compound  space group  case  functional  remark  result
Sr2CoTaO6  Fm-3m, no. 225  Rb atom occupying a Sr lattice site (Rb_Sr), substituted fraction x = 1/8  r²SCAN  doubtful: the cells may be in different spin or electronic states, so their differences needn't come from the stated change  maximum atom-resolved spin moment 3.136 μB
YPt<sub>2</sub>Zn intermetallic  P4/mmm, #123  neutral Pt on the Y site (PtY), 32-atom cell, from the pure elements  MACE-MPA-0 (machine-learned potential)  -  formation energy 2.25 eV